Computed values

Within GGA-PBE, TaSiC2 (space group P3m1) is found to have a mean atomic volume of 12.4 Å^3/atom.